| formula | system | functional | remark | mean nearest-neighbor cation–anion distance in cation layer 1 from the surface (two-face average) [Å] | mean nearest-neighbor cation–anion distance in cation layer 2 from the surface (two-face average) [Å] | mean nearest-neighbor cation–anion distance in cation layer 3 from the surface (two-face average) [Å] |
|---|---|---|---|---|---|---|
| a free-standing (010) film of 6 cation layers cut from antipolar orthorhombic (Pbca) ZrO2 | indexed on a 10.1 × 5.3 × 5.1 Å cell, at -1.5% biaxial strain, bare | r2SCAN+rVV10 | not checked against measurements | 2.067 | 2.133 | 2.140 |